First-principles data

- P3̄m1 CaCd₂P₂(101̄1) covered by Pnma IrSi(010): r²SCAN+rVV10 (remark: this method failed a lab check: work of separation) work of separation W_sep 1.44 J/m^2
- Bi(0001)/YVO₄(110) interface: r²SCAN+rVV10 (remark: this method failed a lab check: a work of adhesion's change between two substrates) work of separation W_sep 0.250 J/m^2, interfacial work of adhesion (bounded above by 2γ of the metal) 0.251 J/m^2, contact angle 101 °
- P6422 TaSi2(0001) on Im-3m Ta(110), fit 3: r²SCAN+rVV10 work of separation W_sep 5.25 J/m^2, minimum interfacial distance 2.62 Å, contact potential difference Φ(film) − Φ(substrate) -0.757 eV
- I4₁/amd YVO₄(100) covered by P6/mmm LaGa₂(0001): r²SCAN+rVV10 (remark: this method failed a lab check: work of separation) work of separation W_sep 2.03 J/m^2
- Cmcm MgTi2O5(023) on Cmcm Ta3N5(023): r²SCAN+rVV10 work of separation W_sep 2.48 J/m^2, minimum interfacial distance 1.95 Å, interfacial dipole -0.704 eV
- P4₂/mnm SnO₂(100) covered by P2/c ZnWO₄(010), coincidence cell 2: r²SCAN+rVV10 work of separation W_sep 0.890 J/m^2, minimum interfacial distance 1.94 Å, interfacial dipole -1.08 eV
- Pm3̄m ZrRu(110) covered by Im3̄m Li(110): r²SCAN+rVV10 work of separation W_sep 2.17 J/m^2, minimum interfacial distance 2.68 Å, contact potential difference Φ(film) − Φ(substrate) -0.982 eV
- P6₃mc CdS(112̄0) covered by I4/mcm CuAl₂(101), coincidence cell 3: r²SCAN+rVV10 (remark: this method failed a lab check: work of separation) work of separation W_sep 1.06 J/m^2
- P4̄m2 CdZnTe₂(112) [zincblende (110)] covered by Fd3̄m LaMg₂(110): r²SCAN+rVV10 (remark: this method failed a lab check: work of separation) work of separation W_sep 1.55 J/m^2
- P-3m1 MgO2H2(0001) on P63/mmc GaSe(0001): r²SCAN+rVV10 work of separation W_sep 0.217 J/m^2, minimum interfacial distance 2.50 Å, interfacial dipole -0.104 eV
- Pm3̄m PdCu₃(111) covered by R3̄m Bi₃Se₄(0001): r²SCAN+rVV10 work of separation W_sep 1.51 J/m^2, minimum interfacial distance 2.36 Å, contact potential difference Φ(film) − Φ(substrate) 0.117 eV
- P3̄m1 ZrSe₂(0001) covered by Fm3̄m Pt(111): r²SCAN+rVV10 (remark: this method failed a lab check: work of separation) work of separation W_sep 1.08 J/m^2